In2Cu2BiSb (space group #115)
functional: r2SCAN meta-GGA
density: 8.291 g/cm^3
mean NN distance: 2.799 Å
average distance from Sb to its 4 nearest neighbors: 2.760 Å
average distance from Bi to its 4 nearest neighbors: 2.877 Å

Ba5CaAs6 (space group #38)
functional: r2SCAN meta-GGA
density: 4.698 g/cm^3
mean NN distance: 2.895 Å
lattice parameter a: 6.517 Å
unit-cell edge length b: 14.97 Å
lattice parameter c: 8.521 Å
average distance from Ca to its 6 nearest neighbors: 3.141 Å

Ca3Sn5GeP6 (space group #8)
functional: r2SCAN+rVV10
density: 4.542 g/cm^3
mean NN distance: 2.684 Å
lattice parameter a: 6.939 Å
unit-cell edge length b: 12.02 Å
lattice parameter c: 8.830 Å
β (conventional cell): 105.2 degrees

Mg4Hf4Sb3As (space group Amm2)
functional: r2SCAN meta-GGA
density: 7.774 g/cm^3
mean NN distance: 2.859 Å
lattice parameter a: 6.044 Å
unit-cell edge length b: 6.060 Å
lattice parameter c: 14.60 Å
average distance from Sb to its 9 nearest neighbors: 3.008 Å

Ag5AuCu10 (space group Immm)
functional: r2SCAN meta-GGA
density: 10.36 g/cm^3
mean NN distance: 2.639 Å
lattice parameter a: 7.474 Å
unit-cell edge length b: 7.635 Å
lattice parameter c: 7.707 Å
average distance from Au to its 12 nearest neighbors: 2.714 Å

Al6Sb5As (space group P-62m)
functional: r2SCAN meta-GGA
density: 5.197 g/cm^3
mean NN distance: 2.734 Å
lattice parameter a: 7.051 Å
lattice parameter c: 6.274 Å
average distance from As to its 6 nearest neighbors: 2.662 Å
average distance from Sb to its 6 nearest neighbors: 2.864 Å

Mg4Hf3ZrNi8 (space group I4/mmm)
functional: r2SCAN meta-GGA
density: 8.377 g/cm^3
mean NN distance: 2.667 Å
lattice parameter a: 8.817 Å
lattice parameter c: 6.087 Å
average distance from Zr to its 14 nearest neighbors: 2.866 Å
average distance from Hf to its 14 nearest neighbors: 2.852 Å

InGaAl4Sb2As4 (space group Cm)
functional: HSE06 hybrid DFT
density: 4.483 g/cm^3
mean NN distance: 2.505 Å
lattice parameter a: 21.70 Å
unit-cell edge length b: 4.179 Å
lattice parameter c: 7.240 Å
β (conventional cell): 109.4 degrees

BaSrScTiO6 (space group F-43m)
functional: r2SCAN meta-GGA
density: 5.189 g/cm^3
mean NN distance: 2.152 Å
lattice parameter a: 8.091 Å
average distance from Ba to its 12 nearest neighbors: 2.861 Å
average distance from Sr to its 12 nearest neighbors: 2.861 Å

HfZrPt2AlBi (space group #82)
functional: r2SCAN meta-GGA
density: 11.67 g/cm^3
mean NN distance: 2.670 Å
lattice parameter a: 6.347 Å
lattice parameter c: 12.66 Å
average distance from Zr to its 10 nearest neighbors: 3.006 Å
average distance from Hf to its 10 nearest neighbors: 2.997 Å

Hf2BiSb5 (space group #8)
functional: r2SCAN meta-GGA
density: 9.592 g/cm^3
mean NN distance: 2.935 Å
lattice parameter a: 10.47 Å
unit-cell edge length b: 4.001 Å
lattice parameter c: 9.711 Å
β (conventional cell): 90.97 degrees

Al2In2BN2As3 (space group #6)
functional: DFT (PBEsol)
density: 5.194 g/cm^3
mean NN distance: 2.065 Å
lattice parameter a: 6.283 Å
unit-cell edge length b: 3.574 Å
lattice parameter c: 15.69 Å
β (conventional cell): 96.89 degrees

Rh4Bi3PS4 (space group #146)
functional: HSE06 hybrid DFT
density: 9.053 g/cm^3
mean NN distance: 2.404 Å
lattice parameter a: 8.465 Å
lattice parameter c: 10.62 Å
average distance from Bi to its 4 nearest neighbors: 2.620 Å
average distance from P to its 4 nearest neighbors: 2.351 Å

Pd6InSn (space group P-6m2)
functional: r2SCAN meta-GGA
density: 11.26 g/cm^3
mean NN distance: 2.817 Å
lattice parameter a: 5.693 Å
lattice parameter c: 4.580 Å
average distance from Pd to its 12 nearest neighbors: 2.832 Å

Rb3Tl2AgO2S (space group #115)
functional: r2SCAN meta-GGA
density: 5.113 g/cm^3
mean NN distance: 2.571 Å
lattice parameter a: 5.353 Å
lattice parameter c: 9.488 Å
average distance from Rb to its 2 nearest neighbors: 2.716 Å
average distance from Tl to its 2 nearest neighbors: 2.709 Å

AgZn2TlS4 (space group #121)
functional: DFT (PBEsol)
density: 5.422 g/cm^3
mean NN distance: 2.382 Å
lattice parameter a: 5.562 Å
lattice parameter c: 11.31 Å
average distance from Zn to its 4 nearest neighbors: 2.339 Å

Ta6SnAu (space group #200)
functional: r2SCAN meta-GGA
density: 16.07 g/cm^3
mean NN distance: 2.687 Å
average distance from Sn to its 12 nearest neighbors: 2.941 Å
average distance from Au to its 12 nearest neighbors: 2.931 Å

ordered LaPtSi1.5Ge0.5 (space group #38)
functional: r2SCAN meta-GGA
density: 8.562 g/cm^3
mean NN distance: 2.646 Å
lattice parameter a: 4.305 Å
unit-cell edge length b: 4.357 Å
lattice parameter c: 17.06 Å
average distance from Si to its 3 nearest neighbors: 2.458 Å

ordered PbSnS0.5Te1.25Se0.25 (space group #10)
functional: r2SCAN meta-GGA
density: 7.021 g/cm^3
mean NN distance: 3.078 Å
lattice parameter a: 7.681 Å
unit-cell edge length b: 4.437 Å
lattice parameter c: 14.69 Å
β (conventional cell): 99.98 degrees

ordered Hf0.75Zr0.25N (space group #15)
functional: r2SCAN meta-GGA
density: 12.18 g/cm^3
mean NN distance: 2.239 Å
lattice parameter a: 6.410 Å
unit-cell edge length b: 12.82 Å
lattice parameter c: 5.540 Å
β (conventional cell): 125.2 degrees

Zn4In4Ga3Ge (space group P1)
functional: DFT (PBEsol)
density: 7.137 g/cm^3
mean NN distance: 2.651 Å
lattice parameter a: 5.247 Å
unit-cell edge length b: 6.345 Å
lattice parameter c: 7.740 Å
average distance from Ga to its 4 nearest neighbors: 2.676 Å

BaSrZn4AlSn3 (space group #24)
functional: r2SCAN meta-GGA
density: 6.042 g/cm^3
mean NN distance: 2.868 Å
lattice parameter a: 6.447 Å
unit-cell edge length b: 6.450 Å
lattice parameter c: 22.99 Å
average distance from Ba to its 16 nearest neighbors: 3.582 Å

ordered Ba0.5Sr1.5IrO4 (space group #38)
functional: r2SCAN meta-GGA
density: 7.548 g/cm^3
mean NN distance: 2.149 Å
lattice parameter a: 5.592 Å
unit-cell edge length b: 5.593 Å
lattice parameter c: 12.84 Å
average distance from Ba to its 9 nearest neighbors: 2.779 Å

Sn4HfZr3S12 (space group Pm)
functional: r2SCAN meta-GGA
density: 4.386 g/cm^3
mean NN distance: 2.562 Å
lattice parameter a: 9.441 Å
unit-cell edge length b: 3.732 Å
lattice parameter c: 14.10 Å
β (conventional cell): 90.12 degrees